[PBEsol] ordered W₀.₇₅Mo₀.₂₅S₃ [P4/mmm, No. 123]: density = 4.300 g/cm³, mean distance to the nearest neighbour = 2.315 Å, lattice constant a = 9.267 Å, lattice constant c = 4.642 Å, mean distance from the S site to its 2 nearest neighbours = 2.318 Å
[PBEsol] MnS2 [Fd-3m]: density = 3.880 g/cm³, mean distance to the nearest neighbour = 2.301 Å, lattice constant a = 9.342 Å, shortest distance from Mn to another atom = 2.301 Å [experiment: MnS2 (hauerite, Pa-3): density 3.5 g/cm³ (specific gravity of mineral)]
[PBE] NiAs-type NiBi [P63/mmc]: density = 11.17 g/cm³, mean distance to the nearest neighbour = 2.687 Å, lattice constant a = 4.183 Å, lattice constant c = 5.250 Å, mean distance from the Bi site to its 6 nearest neighbours = 2.749 Å [experiment: a = 4.07, c = 5.33 Å (anti-NiAs type, 298 K)]
[PBEsol] hcp technetium: density = 11.64 g/cm³, mean distance to the nearest neighbour = 2.684 Å, lattice constant a = 2.722 Å, lattice constant c = 4.352 Å, mean distance from the Tc site to its 6 nearest neighbours = 2.684 Å [experiment: density 11.5 g/cm³ (hexagonal, 293.15 K), a = 2.735, c = 4.391 Å (hexagonal)]
[PBEsol] MgMnSc₄Se₈ [F4̄3m, No. 216]: density = 4.415 g/cm³, mean distance to the nearest neighbour = 2.559 Å, lattice constant a = 11.03 Å, mean distance from the Mn site to its 4 nearest neighbours = 2.488 Å
[PBEsol] CaCdB4H16 [Cmm2]: density = 1.601 g/cm³, mean distance to the nearest neighbour = 1.316 Å, lattice constant a = 8.726 Å, lattice constant b = 8.897 Å, lattice constant c = 5.662 Å, mean distance from the Ca site to its 12 nearest neighbours = 2.427 Å
[PBEsol] ScBN2 [P3m1]: density = 3.481 g/cm³, mean distance to the nearest neighbour = 1.688 Å, lattice constant a = 3.044 Å, lattice constant c = 4.980 Å, mean distance from the B site to its 4 nearest neighbours = 1.739 Å
[r2SCAN] NbTi₃Ge₄Si₄ [C2, No. 5]: density = 5.894 g/cm³, mean distance to the nearest neighbour = 2.550 Å, lattice constant a = 8.454 Å, lattice constant b = 4.915 Å, lattice constant c = 8.671 Å, β of the conventional cell = 90.10 °